Calculated properties

With effective-mass theory with HSE06 parameters and dopant level, in ionisation statistics, we obtain for InP (dopant: Cd, doping level: 9×10¹⁴/cm³, strain: +0.53%) a temperature at which carriers freeze out of 74.3 K.